First-principles data

When the (10-10) face of Ca<sub>6</sub>NiAs<sub>2</sub> in P-62m (20.4 Å thick film) is calculated with DFT (PBEsol), the WF is 2.53 eV.